First-principles data

| compound | symmetry | case | theory | result |
|---|---|---|---|---|
| HfPdCuIn | F$\bar{4}$3m, No. 216 | under biaxial strain of +4.5% in the (110) plane | r2SCAN-L | DOS near E$_{F}$ (about ±0.2 eV) 0.425 states/eV per atom; mean Fermi speed 4.915 10⁵ m/s; strain-induced change in total energy 39.80 meV atom⁻¹; mean biaxial stress (tension positive) 7.655 GPa |
| Nb3C | Immm | - | DFT (PBEsol) | DOS near E$_{F}$ (about ±0.2 eV) 0.756 states/eV per atom; mean Fermi speed 3.321 10⁵ m/s; direction-averaged ω$_{p}$ 4.092 eV; orientationally averaged ρλ figure of merit 11.45 10⁻¹⁶ Ω m² |
| TiGaSi | Cmcm, No. 63 | under biaxial strain of -2.4% in the (001) plane | HSE06 hybrid DFT | DOS near E$_{F}$ (about ±0.2 eV) 0.329 states/eV per atom; strain-induced change in total energy 14.84 meV atom⁻¹; mean biaxial stress (tension positive) -6.992 GPa |
| Ca2LaC2 | R-3m | - | DFT-LDA | DOS near E$_{F}$ (about ±0.2 eV) 1.408 states/eV per atom |
| Mg2YSi2 | P4/mmm | -0.8% biaxial strain in the (001) plane | DFT (PBEsol) | DOS near E$_{F}$ (about ±0.2 eV) 0.372 states/eV per atom; strain-induced change in total energy 1.257 meV atom⁻¹; mean biaxial stress (tension positive) -1.270 GPa |
| TiAl$_{4}$ | R$\bar{3}$m, No. 166 | - | HSE06 hybrid DFT | DOS near E$_{F}$ (about ±0.2 eV) 0.368 states/eV per atom |
| Mg$_{2}$Nb$_{2}$Zr | I4/mmm, No. 139 | - | vdW-DF3-opt1 | DOS near E$_{F}$ (about ±0.2 eV) 0.898 states/eV per atom |
| Sc$_{3}$SeO$_{2}$ | Immm, No. 71 | - | HISS+SOC | DOS near E$_{F}$ (about ±0.2 eV) 0.457 states/eV per atom |
| LaAgZnGa$_{2}$ | I$\bar{4}$m2, No. 119 | - | LAK | DOS near E$_{F}$ (about ±0.2 eV) 0.350 states/eV per atom |
| Co$_{2}$Ni$_{3}$Ag | P4/mmm, No. 123 | under biaxial strain of -0.75% in the (001) plane | MGGAC | DOS near E$_{F}$ (about ±0.2 eV) 0.849 states/eV per atom; spin polarization near the Fermi level -68.38 %; largest on-site spin moment 2.023 Bohr magnetons |
| Mg$_{2}$La$_{2}$Pd | I4/mmm, No. 139 | under biaxial strain of -1.5% in the (001) plane | r2SCAN+SOC | DOS near E$_{F}$ (about ±0.2 eV) 0.772 states/eV per atom; mean biaxial stress (tension positive) -0.923 GPa |
| Ta$_{2}$CuAs$_{4}$ | P$\bar{4}$m2, No. 115 | - | DFT (PBEsol) | DOS near E$_{F}$ (about ±0.2 eV) 0.396 states/eV per atom; Hill shear modulus 38.78 GPa; polycrystalline Young's modulus (Hill) 106.0 GPa; elastic constant C$_{11}$ 184.5 GPa; elastic constant C$_{12}$ 136.6 GPa; elastic constant C$_{13}$ 101.8 GPa |